Calculated properties

Mg6Ti11BiO30 (P1) by DFT (PBEsol) (remark: doubtful) -> calculated widest band gap in the vicinity of the Fermi level 1.329 eV
ScInN2 (C2/c), neutral Li interstitial, 32-atom cell, from the pure elements by HSE06 hybrid DFT (remark: doubtful: it includes the strain energy of another functional's geometry) -> ΔEf 3.51 eV
Ti2GeN (R-3m, #166), (11-20) face, 7.5-Å-thick slab by DFT (PBEsol) -> surface energy 2.03 J m-2
SmBi2O4Cl (P4/mmm, #123), S dopant on a Cl site (S_Cl), sublattice concentration 1/4 by r2SCAN meta-GGA (remark: doubtful: the cell isn't fully relaxed) -> substitution energy 2.80 eV
Au2Cu3Al2, (001)-cut slab, thickness t ≈ 13 Å (ordered-cell indices), Ga substitution at the outermost Al sites by r2SCAN meta-GGA -> density of electronic states g(E) within roughly 0.2 eV on either side of the Fermi level 0.369 states/eV per atom
delafossite AgInO2 (R-3m, #166), Ta dopant on an Ag site (Ta_Ag), sublattice concentration 1/7 by DFT (PBEsol) -> calculated energy of the lowest unoccupied state relative to the highest occupied state 0.000 eV
Ti10Ge7 (P-31m, #162), Ta dopant on a Ti site (Ta_Ti) (site 2 of 3), sublattice concentration 1/20 by vdW-DF3-opt2 -> density of electronic states g(E) within roughly 0.4 eV on either side of the Fermi level 0.718 states/eV per atom
YIr3 (C2/m, #12), (100) face, 8.6-Å-thick slab by vdW-DF-cx -> density of electronic states g(E) within roughly 0.2 eV on either side of the Fermi level 0.975 states/eV per atom
Mg2NbRh4In (P4/mmm, #123), Pt dopant on a Rh site (Pt_Rh), sublattice concentration 1/16 by r2SCAN meta-GGA -> unit-cell edge length a 4.383 Å, unit-cell parameter c 6.442 Å, ⟨dNN⟩ (dopant site, 14-fold coordination) 2.910 Å, relative change in mean atomic volume 0.459 %
Ba2Zn2O2SeTe (P3m1, #156), (11-20) face, 8.4-Å-thick slab by HSE06 hybrid DFT -> CBM depth below vacuum 1.74 eV
TaCoCuAl (F-43m, #216), (110) face, 4.2-Å-thick slab by r2SCAN meta-GGA -> CBM depth below vacuum 4.61 eV
BaAuBiSe3 (P21/m, #11) by HSE06 hybrid DFT (remark: doubtful: it includes the strain energy of another functional's geometry) -> enthalpy of formation -0.91 eV/atom
HfTiMoSi6 (P2, #3) by DFT (PBEsol) -> density of electronic states g(E) within roughly 0.4 eV on either side of the Fermi level 0.292 states/eV per atom
PdAuIn2, (110)-cut slab, ~12 Å thick, outermost In replaced by Sb by mBEEF -> WF 4.45 eV
Mn2Fe5 (P-1, #2), (100) face, 8.7-Å-thick slab by HSE06 hybrid DFT -> calculated band gap Eg 0.00 eV
AuAgBiSe3 (P21/m, #11), neutral Au-on-Bi antisite (Au_Bi), 24-atom simulation cell, with respect to the elemental phases by HSE06 hybrid DFT (remark: doubtful: it includes the strain energy of another functional's geometry) -> ΔEf 1.53 eV
β-tridymite SiO2 (P63/mmc) by DFT-LDA (remark: doubtful: it includes the strain energy of another functional's geometry) -> enthalpy of formation -3.12 eV/atom; vs experiment: SiO2 (phase not stated): formation enthalpy = -910.7 kJ/mol (298 K)
Pt9In2Bi (P4/mmm, #123), neutral vacant Pt site (Va_Pt) (site 2 of 4), 24-atom simulation cell, with respect to the elemental phases by mBEEF (remark: doubtful: it includes the strain energy of another functional's geometry) -> ΔEf 0.83 eV
RbNa2NiO2 (I4/mmm, #139), (100) face, 4.6-Å-thick slab by r2SCAN meta-GGA -> ⟨dNN⟩ 2.158 Å, slab thickness between the outermost nuclei 3.342 Å, separation of the closest pair of atoms 1.768 Å
shandite-type Pd3Tl2S2 by PBEsol+DMFT -> calculated band gap Eg 0.00 eV
TaV2Ni (Ama2, #40) by optB88-vdW (remark: doubtful: it includes the strain energy of another functional's geometry) -> enthalpy of mixing ΔH_mix from the Pm-3n end members Ta3Ni and V3Ni 25.83 meV/atom
SrGaAlSe4 (P4/nbm, #125) by DFT (PBEsol) -> enthalpy of formation -1.15 eV/atom
MoRh6Sn (P4/mmm, #123) by PET-MAD-S 1.6 (machine-learned potential) -> average volume per atom 14.5 Å³ per atom
Ni6In2SnSb (P-6m2, #187), Co dopant on a Ni site (Co_Ni) (next to 2 In, 6 Ni and 3 Sb), sublattice concentration 1/24 by PET-OMat-S (machine-learned potential) -> substitution energy 0.28 eV
Hf2TiMo3N6 (P1, #1), neutral vacant N site (Va_N) (site 1 of 2), calculated in a cell of 36 atoms by DFT (PBEsol) -> density of electronic states g(E) within roughly 0.4 eV on either side of the Fermi level 0.351 states/eV per atom
ordered Hf0.5Ti0.5Ga (P4/mmm, #123), W dopant on a Hf site (W_Hf), sublattice concentration 1/8 by HSE06 hybrid DFT -> substitution energy 1.19 eV
Mg3MnO4 (Cmmm, #65) by r²SCAN+rVV10 -> maximum local spin moment 4.333 μB
ordered Mo0.5W1.5O3 (R3, #146) by HSE06 hybrid DFT -> calculated band gap Eg 0.00 eV
CsCaSbCl6 (P312, #149), neutral vacant Cl site (Va_Cl), 27-atom simulation cell, with respect to the elemental phases by r2SCAN meta-GGA -> ΔEf 2.96 eV
Pb5S3SeTe (Imm2, #44), (100) face, 4.3-Å-thick slab by HSE06 hybrid DFT -> CBM depth below vacuum 3.04 eV
CrRh6Ga (P4/mmm, #123), neutral Ga-on-Cr antisite (Ga_Cr), 32-atom simulation cell, with respect to the elemental phases by r2SCAN meta-GGA -> ΔEf -0.36 eV
HfCoNi4 (F-43m, #216), Au dopant on a Ni site (Au_Ni), sublattice concentration 1/16 by DFT (PBEsol) -> density of electronic states g(E) within roughly 0.4 eV on either side of the Fermi level 1.235 states/eV per atom, degree of spin polarisation around EF -48.00 %, net spin magnetization integrated over the cell 8.247 μB, maximum local spin moment 1.547 μB